KNiPaTe$_3$ in P2$_1$/m by r2SCAN+rVV10 => mean energy of the filled protactinium 5f states measured from the Fermi level -1.59 eV, occupation n_5s per Te atom 1.7, mean energy of the filled tellurium 5s states measured from the Fermi level -11.39 eV, occupation n_5p per Te atom 4.4, mean energy of the filled tellurium 5p states measured from the Fermi level -3.08 eV
Tl3YCl6 in C2 by r2SCAN+rVV10 => average Bader volume per Tl atom 32.1 Å3, average Bader volume per Y atom 13.9 Å3, average Bader volume per Cl atom 33.4 Å3
Al$_2$As$_4$CaSr$_2$ in C2/m by r2SCAN+rVV10 => effective mass of electrons 0.29 mₑ
Co$_4$Ir$_3$ in Immm by r2SCAN => DOS(E$_F$) 1.12 per eV per atom
MgRu$_5$Sc$_6$ in Immm by r2SCAN => bare intraband plasma frequency ħω_p 4.37 eV, minimum unscreened plasma energy over polarizations 4.14 eV, lowest plasmon energy ħω_pl 11.85 eV, solar energy absorption of an opaque layer 43 %, fraction of daylight transmitted by a 10-nm-thick film 31 %, width of the energy range where the principal components of Re ε differ in sign 0.00 eV
AuIr$_4$La$_2$Sb$_3$ in P-4m2 by r2SCAN => calculated band gap in the presence of spin-orbit coupling 0.00 eV
Hf6PdSe2 in P-62m by r2SCAN => volume-specific absorption cross-section σ$_{abs}$/V of a small sphere in H₂O (400–700 nm) 14 μm²/μm³, volume-specific absorption cross-section σ$_{abs}$/V of a small sphere in H₂O (700–1350 nm) 4.0 μm²/μm³
CaHfNa$_2$O$_4$ in P2/m by r2SCAN shifted to the HSE06 gap => long-wavelength index of refraction 1.81, optical permittivity ε$_{opt}$ 3.27, real part of the complex refractive index at 589 nm 1.84, zero-frequency electronic birefringence Δn(0) 0.107, optical birefringence at 589 nm 0.115, Abbe coefficient 42
C9H10N2OS in P21 by r2SCAN+rVV10 => mean net atomic charge of C from Bader analysis 0.14 e, mean net atomic charge of H from Bader analysis 0.10 e, mean net atomic charge of O from Bader analysis -1.36 e, mean net atomic charge of N from Bader analysis -1.32 e, mean net atomic charge of S from Bader analysis 1.66 e
GeHfIr in P-62m by r2SCAN => Hf 5d projected DOS at the Fermi level (states/eV per Hf atom) 0.78, Ir 5d projected DOS at the Fermi level (states/eV per Ir atom) 0.51, Ge 4s projected DOS at the Fermi level (states/eV per Ge atom) 0.034, Ge 4p projected DOS at the Fermi level (states/eV per Ge atom) 0.15
GaInMgY in Pmmm by r2SCAN => E$_f$ -0.49 eV per atom
CRuZr in P-62m by r2SCAN => L* value 77, a* -3, CIELAB b* 1, C* 3
HfIr$_{12}$Sc$_3$ in P4/mmm by r2SCAN => mean net atomic charge of Sc from Bader analysis 1.64 e, mean net atomic charge of Hf from Bader analysis 1.90 e, mean net atomic charge of Ir from Bader analysis -0.57 e
La2Pd4Zn3Sn in P-4m2 by r2SCAN => average Bader volume per La atom 22.6 Å3, average Bader volume per Pd atom 22.4 Å3, average Bader volume per Zn atom 15.2 Å3, average Bader volume per Sn atom 22.0 Å3
Ti4Pd in I4/mmm by r2SCAN => Ti 3d projected DOS at the Fermi level (states/eV per Ti atom) 0.87, Pd 4d projected DOS at the Fermi level (states/eV per Pd atom) 0.15
AgBa$_2$Pd$_4$Sn$_3$ in P-4m2 by r2SCAN => ρ × λ (worst axis) 35.6 ×10⁻¹⁶ Ω m²